First-principles data

Crystal  Space group  Case  Theory  Remark  Result
Al2Si2Sr3(010) surface  Immm  7.1-Å-thick slab  DFT-r2SCAN  -  density of states within about 0.2 eV of the Fermi energy 0.568 states/eV per atom
Al5RhRu4  -  slab model of the (110) surface, roughly 9 Å in thickness, corresponding to a {310} face of the cubic parent  DFT-r2SCAN  -  density of states within about 0.2 eV of the Fermi energy 0.775 states/eV per atom
IS4Ti2Y(101) surface  P4/mmm  4.1-Å-thick slab  DFT (LDA)  -  density of states within about 0.2 eV of the Fermi energy 0.909 states/eV per atom
AlGa2Ni3(110) surface  P4/mmm  4.0-Å-thick slab  DFT-r2SCAN  doubtful  density of states within about 0.2 eV of the Fermi energy 0.617 states/eV per atom
LaSiZn(11-20) surface  P-6m2  23.0-Å-thick slab  rev-vdW-DF2  -  density of states within about 0.2 eV of the Fermi energy 0.843 states/eV per atom
BaGeNi  -  slab model of the (001) surface, ~8 Å thick, indexed on the ordered crystal's axes, outermost Ge replaced by Si  HISS  -  density of states within about 0.2 eV of the Fermi energy 0.422 states/eV per atom
AgW5  -  slab model of the (010) surface, roughly 14 Å in thickness, corresponding to a {100} face of the cubic parent  HSE12s  -  density of states within about 0.2 eV of the Fermi energy 0.718 states/eV per atom
CoCu4Ni3(11-20) surface  R3m  6.2-Å-thick slab  DFT-r2SCAN  -  density of states within about 0.2 eV of the Fermi energy 0.701 states/eV per atom; spin polarization near EF -56.65 %; highest spin magnetic moment among all atomic sites 2.114 μB
Ca3CuIn3Si2(10-10) surface  P-62m  18.7-Å-thick slab  DFT (LDA)  -  density of states within about 0.2 eV of the Fermi energy 0.349 states/eV per atom
AgO2Tl  R-3m  -  r²SCAN+D4  -  density of states within about 0.2 eV of the Fermi energy 0.216 states/eV per atom; average vF 2.108 10⁵ m/s
V3CrSe8  R-3m  sheet, 2 layers  vdW-DF-C09  -  density of states within about 0.2 eV of the Fermi energy 0.689 states/eV per atom; spin polarization near EF 55.84 %; highest spin magnetic moment among all atomic sites 2.635 μB
AgAu3Sr2(010) surface  Cm  7.1-Å-thick slab  DFT-PBEsol  -  density of states within about 0.2 eV of the Fermi energy 0.380 states/eV per atom
TiV5  C2/m  (110) surface, 3.6 Å film  r²SCAN+rVV10  -  density of states within about 0.2 eV of the Fermi energy 1.744 states/eV per atom
Y3ZnGa2  P4/mmm  (110) surface, 7.4 Å film  DFT-HSE06  doubtful: the cell's symmetry or starting geometry may have kept it from a lower structure  density of states within about 0.2 eV of the Fermi energy 0.611 states/eV per atom
ZrNi5B2  Immm  (010) surface, 15.2 Å film  DFT-HSE06  -  density of states within about 0.2 eV of the Fermi energy 0.279 states/eV per atom
Au2EuGe2(100) surface  I4/mmm  8.8-Å-thick slab  DFT-PBEsol  doubtful  density of states within about 0.2 eV of the Fermi energy 1.219 states/eV per atom